Computed values

compound; symmetry; case; method; result
Pd3Cd; Pm-3m; -; r2SCAN; atomic volume 15.9 Å^3/atom
MgMnF6; Fm-3m; FM configuration; r2SCAN; net magnetic moment μ 0.38 μB per atom